DD-PBE0 on HSE06 geometries run on monoclinic HfO2 in P21/c, La on Hf's site next to Nb on Hf's site, charge +2, spin 1, about C1 symmetry, nucleus: Hf with 7 O at 2.02 to 2.51 Å, 6.39 Å from the atom with the most spin finished: spin density integrated over the atom's Voronoi cell = -0.013 electrons
PBEsol on HSE06 geometries run on ordered Hf0.5Zr0.5O2 in Pc, defect pair of silicon substituting for hafnium and carbon substituting for oxygen (Si_Hf–C_O), polar orthorhombic phase, Hf and Zr in alternate (001) planes, charge -1, spin 1/2, on the O site with 2 Hf and 2 Zr at a mean 2.19 Å, about C1 symmetry, nucleus: Si with 3 O at 1.67 to 1.74 Å and 1 C at 1.87 Å, part of the defect, 1.87 Å from the atom with the most spin (remark: this charge is never the stable one) finished: spin density integrated over the atom's Voronoi cell = 0.001 electrons